Computed values

When melilite-type Eu₂MgO₇Si₂ is calculated with HSE06 hybrid DFT, the calculated E_g^dir is 2.25 eV.
We ran r²SCAN+rVV10 on Br₄Gd₄Re [P4/ncc] and found that its convex hull distance ΔE_hull is 0.0 meV atom⁻¹, its cohesive energy (E_coh) is 4.80 eV per atom, its crystallographic density D_x is 7.15 g/cm3 and its DFT+SOC formation energy is -1.340 eV per atom.
When Br₆Ge₂V [C2/m] is calculated with r²SCAN+U+rVV10, the electron effective mass is 0.64 mₑ.
We ran r²SCAN+rVV10 on Cs₃STe₂ [P6̄2m] and found that its principal EFG component V_zz at the Te site is 85.6 ×10²¹ V/m², its quadrupole asymmetry parameter for tellurium is 0.00, its principal EFG component V_zz at the S site is 27.9 ×10²¹ V/m², its quadrupole asymmetry parameter for sulfur is 0.00, its S NQCC (absolute value) is 46.8 MHz and its highest nuclear quadrupole resonance frequency of sulfur is 23.4 MHz.
When Ba2Pt4AuGe3 [P-4m2] is calculated with r2SCAN meta-GGA, the unscreened Drude ħω_p is 4.14 eV, the minimum unscreened plasma energy over polarizations is 2.59 eV, the ħω of the lowest plasmon is 12.17 eV, the quasi-static Q_LSPR (−ε_1/ε_2) at 633 nm is 0.07, the absorptance averaged over the solar spectrum in the opaque limit is 42 % and the luminous transmittance of a 10 nm thick film is 31 %.
When C₇H₆BNO₃ [P2₁/c] is calculated with r²SCAN+rVV10, the electron effective mass is 4.70 mₑ.
We ran r2SCAN meta-GGA on scotlandite (lead(II) sulfite) and found that its occupation n_6s per Pb atom is 2.0, its mean energy of the filled lead 6s states measured from the valence band edge is -5.97 eV, its occupation n_6p per Pb atom is 0.9, its mean energy of the filled lead 6p states measured from the valence band edge is -4.07 eV, its occupation n_3p per S atom is 2.1 and its mean energy of the filled sulfur 3p states measured from the valence band edge is -5.68 eV.
When C₂₀H₂₂Mo₂N₂O₈ [P1̄] is calculated with r²SCAN+rVV10, the B/G is 1.75, the longitudinal sound velocity is 3.49 km s⁻¹, the shear sound velocity is 1.99 km s⁻¹, the v_m is 2.21 km s⁻¹, the Debye temperature θ_D is 310 K and the lower limit of lattice thermal conductivity is 0.92 W/(m K).
When IrNa₄Rh₃S₈ [R3̄m] is calculated with r²SCAN shifted to the HSE06 gap, the index of refraction at 589 nm for light polarized perpendicular to the c-axis is 3.80 and the refractive index n in the crystallographic c direction at λ = 589 nm is 3.05.
We ran r2SCAN meta-GGA on GaGeN₂Sc₄ [P6̄m2] and found that its (ρλ)_max (worst transport axis) is 90.2 ×10⁻¹⁶ Ω m².
When As₃La₂MgPd₄ [P4̄m2] is calculated with r2SCAN meta-GGA, the unscreened Drude ħω_p is 2.96 eV, the minimum unscreened plasma energy over polarizations is 2.51 eV, the ħω of the lowest plasmon is 13.09 eV, the absorptance averaged over the solar spectrum in the opaque limit is 50 %, the luminous transmittance of a 10 nm thick film is 33 % and the spectral width of the hyperbolic regime is 0.00 eV.
When Al₄GaIrY [P4/mmm] is calculated with r2SCAN meta-GGA, the average imaginary part of the interband relative permittivity (800–2500 nm) is 23.
When PtY₄Zn₃ [P4/mmm] is calculated with r2SCAN meta-GGA, the unscreened Drude ħω_p is 3.85 eV, the minimum unscreened plasma energy over polarizations is 3.02 eV, the ħω of the lowest plasmon is 12.38 eV, the quasi-static Q_LSPR (−ε_1/ε_2) at 633 nm is 0.10, the absorptance averaged over the solar spectrum in the opaque limit is 45 % and the luminous transmittance of a 10 nm thick film is 33 %.
When Ca₂Ge₂PtSi [Fmmm] is calculated with r2SCAN meta-GGA, the mean atoms-in-molecules (AIM) charge on Ca is 1.44 e, the mean atoms-in-molecules (AIM) charge on Pt is -1.61 e, the mean atoms-in-molecules (AIM) charge on Ge is -0.66 e and the mean atoms-in-molecules (AIM) charge on Si is 0.05 e.
When Co2Al [Cmcm] is calculated with r2SCAN meta-GGA, the stiffness coefficient c11 is 233 GPa, the stiffness coefficient c12 is 134 GPa, the stiffness coefficient c13 is 138 GPa, the stiffness coefficient c22 is 340 GPa, the stiffness coefficient c23 is 37.6 GPa and the stiffness coefficient c33 is 351 GPa.
We ran r²SCAN+U on BaO₈P₂V [P1̄] and found that its V NQCC (absolute value) is 8.40 MHz, its highest nuclear quadrupole resonance frequency of vanadium is 1.79 MHz, its principal EFG component V_zz at the P site is -2.65 ×10²¹ V/m² and its quadrupole asymmetry parameter for phosphorus is 0.81.